Computed values

Nb2BeGe (Amm2) by r2SCAN -> volume 14.8 Å³/atom
CdI2-type SiS₂, interstitial Cu atom (Cuᵢ) by a hydrogen-like model (on r2SCAN+rVV10's band mass) (remark: a hydrogen-like estimate) -> defect's donor level, below the conduction-band bottom 0.06 eV
Pb₂ZrTiO₆ (No. 107), Ti on the Zr site (Ti_Zr) by the study of a defect in HSE06 (with r2SCAN's lattice and size correction) -> defect's donor level by HSE06, below the conduction-band bottom 3.10 eV, defect's deepest level by HSE06, from the nearer band edge 0.48 eV
Cd₄TeS₃ (No. 215) by r2SCAN -> electronic permittivity by r2SCAN 6.12
Zn₂SiO₄-II by an optimally tuned hybrid with spin-orbit coupling -> computed band gap 6.21 eV; vs experiment: Zn2SiO4 (willemite, R-3): band gap 5.4 eV
BaCu4Ge2 (R-3m) by r2SCAN -> energy of formation -0.23 eV/atom
shandite-type Pd₃Pb₂S₂(011̄5) surface by RPBE -> work function 4.31 eV
LaAs₅ (No. 11) by r2SCAN -> volume 24.4 Å³/atom
La16FeCu15Sb32 (I-42m) by r2SCAN+rVV10 -> largest atomic moment 2.98 μB, magnetisation 0.00 T, size of the spin polarisation at Fermi level 0.00 %, lead of parallel spins over the best other order -5 meV per magnetic atom
Sb(BF4)F4 (Cmcm) by r2SCAN+rVV10 -> depth of the self-trapped hole's level 5.22 eV, hole self-trapping energy 2.028 eV
NbPd₂Te₃ (No. 11) by optB86b-vdW -> density 7.84 g/cm³, energy above competing phases 10 meV/atom, states at Fermi level 0.53 per eV per atom
RbKSrNb6Cl18 (R3) by HSE06 -> computed band gap 1.65 eV
Ba₄Sn₃O₁₀ (No. 64) by a fit to the RPA's screening (on r2SCAN's bands) -> inverse range of the screening 1.36 Å⁻¹
HfTa₃Ga₂ (No. 123) by r2SCAN -> bulk modulus 167 GPa
Zn(NO3)2·2H2O (P21/c) by r2SCAN+D4 -> bulk modulus 28 GPa
chalcopyrite LiAlTe₂ by an optimally tuned hybrid (PBE-based, with a spin-orbit correction) -> computed excess of the least direct gap over the band gap, by the optimally tuned hybrid 0.00 eV
IrGe₄ (No. 152), interstitial N atom (Nᵢ) by r2SCAN -> binding energy of one added N atom -0.73 eV, volume that one added N atom takes up 7.3 Å³, change of the cell's net moment with one N atom added 0.00 μB
CrTi2O6 (P-31m), (0001) surface by r2SCAN+U+rVV10 -> work function 7.77 eV
Sc₂TiN₃ (No. 164), neutral N vacancy (V_N), N-rich by r2SCAN -> defect formation energy 3.84 eV
α-cristobalite GeO2 (P41212), Se on Ge's site by the study of a defect in HSE06 (with r2SCAN's lattice and size correction) -> defect's donor level by HSE06, below the conduction-band bottom 2.97 eV, defect's deepest level by HSE06, from the nearer band edge 2.56 eV
La2NiSb2 (P63/mmc) by PBEsol -> shear modulus 33 GPa, Young's modulus 87 GPa
PtAs (No. 164), interstitial Si atom (Siᵢ) by r2SCAN -> binding energy of one added Si atom -0.77 eV, volume that one added Si atom takes up 14.3 Å³, change of the cell's net moment with one Si atom added 0.00 μB
Na₃AgO₂ (No. 72) by HSE06 -> computed least direct gap 2.48 eV
C₂N₂(102) surface (No. 61) by r2SCAN -> surface energy 0.05 J/m2
V₁₆H (No. 115), no spin by r2SCAN -> density 6.30 g/cm³, cohesive energy 4.56 eV/atom, states at Fermi level 1.438 per eV per atom
KCu₉Si₄ (No. 140) by r2SCAN -> shear modulus 69 GPa, Young's modulus 176 GPa
RbRuS2 (C2/c), (110) surface by r2SCAN -> surface energy 0.20 J/m2
Al₂SbP (No. 115) by r2SCAN -> volume 24.7 Å³/atom
Y5Sb4Se (Immm) by r2SCAN+rVV10 -> energy of formation -1.55 eV/atom
Li12Ag6In (R-3), (32-51) surface by r2SCAN -> work function 3.55 eV
Sc₂Tc₃Si₄ (No. 14), interstitial He atom (Heᵢ) by r2SCAN -> change of the cell's net moment with one He atom added 0.00 μB
Ca₃Cu₂Al₇ (No. 166) by r2SCAN -> bulk modulus 72 GPa